DFT results

We ran r²SCAN+rVV10 on Ta₂HfTe₂ (I4mm) and found that its density is 11.49 g/cm³, its energy above competing phases is 133 meV/atom, its cohesive energy is 6.13 eV/atom and its states at Fermi level is 0.36 per eV per atom. When PbAl₂Mg₂C₂ (P-3m1) (spin polarisation off) is calculated with r²SCAN+rVV10, the density is 5.31 g/cm³, the cohesive energy is 4.37 eV/atom and the states at Fermi level is 0.101 per eV per atom. When Ga2TeS2 (I41md) is calculated with r²SCAN+rVV10, for one domain at 0 K, the size of the longitudinal piezoelectric coefficient d along c is 2.6 pC/N. When Rh₂Ni₂LaGe (Cmmm) is calculated with r2SCAN, the net magnetic moment is 0.00 μB per atom.